Computed values

| compound | symmetry | case | method | remark | result |
|---|---|---|---|---|---|
| rhombohedral Ni3C | - | (0001) plane strained biaxially by +2.4% | r2SCAN | without LO-TO splitting | top zone-centre optical mode 677 cm-1 |
| sodium barium niobium oxide NaBaNb2O6 | P4/mmm | - | PBEsol | - | formation energy -2.78 eV atom⁻¹ |
| Rh2AgCu3 | P4/mmm | - | HSE06 | doubtful | wavenumber of the lowest-lying optical phonon at the Brillouin zone centre (negative if imaginary) 76.33 cm-1 |
| Pb2Sn2S3Se | R-3m | - | MACE-MPA-0 (machine-learned potential) | - | wavenumber of the lowest-lying optical phonon at the Brillouin zone centre (negative if imaginary) 13.29 cm-1 |
| SrCa3O4 | Pm-3m | +3% biaxial strain in the (001) plane | r2SCAN | - | crystal density 3.668 g/cc; mean distance to the closest neighbouring atom 2.415 Å; shortest Sr–neighbor distance in the first coordination shell 2.415 Å; largest Sr–ligand distance in the first coordination shell 2.524 Å; strain perpendicular to the (001) plane -1.467 % |
| Li2GeF6 | P-31m | on the lattice of Li2SnF6 | PBEsol | doubtful: two programs disagree under PBEsol | static εr 12.8 |
| ZrRuNiZn intermetallic | Pmmm | - | optPBE-vdW | - | mean atomic volume 15.0 Å³/atom |
| zinc aluminum tin phosphide ZnAl2SnP4 | I-42m | at the lattice parameters of ZnAl2SnAs4 | r2SCAN | - | calculated lowest direct bandgap 1.568 eV |
| Zr4PdPtSi4 | C2/m | - | r2SCAN | - | crystal density 7.628 g/cc; mean distance to the closest neighbouring atom 2.552 Å; lattice parameter a 9.091 Å; b-axis length 5.399 Å; lattice constant c 7.604 Å; cell angle beta (conventional cell) 114.7 deg |
| silver tin antimonide Ag4SnSb | P4/mmm | (110) plane strained biaxially by +1% | LDA | - | mean atomic volume 19.0 Å³/atom |
| SrRh2B2N | I4/mmm | - | PBEsol | - | wavenumber of the lowest-lying optical phonon at the Brillouin zone centre (negative if imaginary) 127.3 cm-1 |
| WNi3 | I4/mmm | at 5 GPa | optB86b-vdW | - | average DOS within approximately ±0.2 eV of the Fermi level 0.685 states/eV per atom; avg. Fermi velocity vF 3.146 10⁵ m/s |
| MgZn4Se2Te3 | R3m | - | r2SCAN | - | crystal density 5.063 g/cc; mean distance to the closest neighbouring atom 2.558 Å; lattice parameter a 4.238 Å; lattice constant c 52.30 Å; average nearest-neighbor distance at the 4-coordinate Zn site 2.575 Å |
| ZrTaMoSi6 | P2 | - | r2SCAN | - | average DOS within approximately ±0.2 eV of the Fermi level 0.273 states/eV per atom |
| CdHfN2 | R-3m | +0.8% biaxial strain in the (0001) plane | PBEsol | - | mean atomic volume 12.6 Å³/atom |
| Cs3RbCu2AsP | Pm | - | vdW-DF3-opt1 | - | formation energy -0.38 eV atom⁻¹ |